Simulation summary

- Si substituting for W at the coincidence interface of tetragonal WSi2(110) with Ti-terminated TiN(111), 1 antisite/0.71 nm², 4:9 surface-cell match, twist angle 0.2°, strain in TiN of 1.2% and 0.4%: RPBE (remark: the same calculation in r2SCAN missed its lab check; an idealized interface, with no sites tried inside the TiN; the conductor would break within itself first) antisite-induced change in W_sep per atom, Rice–Wang thermodynamic model, antisite on the TiN fracture surface (negative if embrittling) -0.63 eV
- Ni-for-Si substitution at the (110) twin interface in MnP-type NiSi, 0.68 nm² per antisite atom: r²SCAN (remark: not checked against measurements; the fracture surfaces are metastable) Rice-Wang change in work of separation per antisite atom, with the antisite atom left at its as-cleaved site (negative = embrittling) 0.45 eV, change in the work of separation per area (antisite atom left where the cleavage finds it) 0.11 J/m², free-surface segregation energy from a substitutional site in bulk NiSi (negative if bound) (antisite atom left where the cleavage finds it) -0.58 eV
- Cu substituting for Al at the (101)[010] symmetric tilt grain boundary in θ-CuAl2, one antisite atom per 0.92 nm²: r²SCAN (remark: not checked against measurements; a lower structure of the clean boundary exists) Rice-Wang Δ(2γ_int) per antisite atom, negative if embrittling, with the antisite atom at its most stable site on either fracture surface 0.48 eV, change in work of separation normalised per unit area, antisite at its most stable site on either fracture surface 0.08 J m-2, free-surface segregation energy in CuAl2, antisite at its most stable site on either fracture surface, referenced to a bulk substitutional site (negative if bound) -0.06 eV
- Mo substituting for Si at the coincidence interface of tetragonal MoSi2(110) with Ti-terminated TiN(111), 1 antisite/0.71 nm², 4:9 surface-cell match, twist angle 0.1°, strain in TiN of 0.9% and 0.6%: r²SCAN (remark: this method missed its lab check; an idealized interface, with no sites tried inside the TiN; the conductor would break within itself first) antisite-induced change in W_sep per atom, Rice–Wang thermodynamic model, antisite on the TiN fracture surface (negative if embrittling) 1.66 eV, work-of-separation change per unit area with the antisite atom on the TiN fracture surface 0.38 J m-2
- Al substituting for Ir at the Σ3 (111)[1-10] symmetric tilt grain boundary in CsCl-type IrAl, one antisite atom per 0.62 nm²: GGA-PBEsol (remark: not checked against measurements; the fracture surfaces are metastable) Rice-Wang Δ(2γ_int) per antisite atom, negative if embrittling, with the antisite atom at its most stable site on either fracture surface -1.43 eV